Calculated properties

crystal; space group; functional; remark; result
MnPt12Zn3; P4/mmm; r2SCAN; -; "log-log slope of magnetic moment versus volume 0.54; bulk modulus 233 GPa"
Rb3Bi3US8; R-3m; r2SCAN+rVV10; -; valence-band separation Ev1 − Ev2 within the VBM spin channel 0.01 eV
HfPd; Pm-3m; r2SCAN; metallic, and in good metals electrons carry most of the heat; "bulk modulus divided by modulus of rigidity 5.71; vl 3.92 km/s; speed of sound (transverse waves) 1.48 km/s; average sound velocity 1.68 km/s; Debye characteristic temperature 190 K; minimum lattice thermal conductivity κ_min 0.55 W/mK"
Ca8Ag2Sn; C2/m; r2SCAN; -; "unscreened free-carrier plasma energy ħω_p 2.30 eV; smallest principal value of unscreened ħω_p 1.97 eV; first (lowest) plasmon energy 10.20 eV; −ε′/ε″ (633 nm) 0.73; solar absorptance of an opaque sample 38 %; fraction of daylight transmitted by a 10-nm-thick film 43 %"
BaRuIn4; Pmma; r2SCAN; -; "imaginary part of the dielectric constant due to interband transitions at 3 eV 13; imaginary part of the dielectric constant due to interband transitions at 5 eV 7.2"
KRuBr6; F-43m; r2SCAN+rVV10; -; heat of formation -0.69 eV per atom
RuPt; Pmmn; r2SCAN; -; density of electronic states at εF 0.86 per eV per atom
Eu2Au3In4; P-62m; r2SCAN; -; heat of formation -0.66 eV per atom